First-principles data

Q: What does PBEsol on HSE06 geometries give for zirconium on the aluminum site in α-Al$_2$O$_3$ (R$\bar{3}$c) (charge 0, spin 1/2, about C1 symmetry, nucleus: Al with 6 O at 1.83 to 1.98 Å, 3.64 Å from the atom with the most spin) (remark: the isotropic part lacks core polarization)?
A: The ²⁷Al Fermi contact coupling A$_{iso}$ is 26.2 MHz and the axial hyperfine coupling constant b of ²⁷Al with A∥ = a + 2b is 0.98 MHz.

Task: estimate the DD-PBE0 on HSE06 geometries result for germanium on the nitrogen site in wurtzite AlN (charge +2, spin 3/2, about C3v symmetry, nucleus: Al with 4 N at 1.86 to 1.90 Å, 4.9 Å from the atom with the most spin, mean of 6 alike) (remark: the isotropic part lacks core polarization).
Answer: ²⁷Al Fermi contact coupling A$_{iso}$ 2.61 MHz and axial hyperfine coupling constant b of ²⁷Al with A∥ = a + 2b 0.59 MHz